Calculated properties

r2SCAN meta-GGA run on TaNbC2 [I41/amd] finished: magnetic moment per atom = 0.00 Bohr magnetons per atom
VASP (PBEsol with hybrid band edges) run on aluminum-doped 4H-SiC with a doping concentration of 10^20.4 cm⁻³, grown at 2025 °C, an anion share of 1 and a hydrogen pressure of 10^−0.5 bar (remark: hydrogen from H2 or its compound with the anion, whichever gives it the lower chemical potential) finished: log₁₀ of the free-hole density nh in cm⁻³ = 18.00, EA − EV = 0.354 eV, thermodynamic supersaturation = 0.192 eV
r2SCAN+rVV10 run on ordered Cs₀.₇₅K₀.₂₅H [I4̄3m, No. 217] finished: V/N = 25.4 Å^3/atom
r2SCAN meta-GGA run on α-Ca₂P₂O₇ finished: D_calc = 2.95 g/cm^3, energy above the lowest-energy combination of other phases = 6 meV/atom, energy of cohesion = 5.80 eV atom⁻¹; vs experimental value: density = 2.95 g/cm³ (α, X-ray density, X-ray diffraction)